Computed values

* triclinic C12H20CoN10O6 in P-1: r2SCAN+rVV10 calculated energy band gap 1.7 eV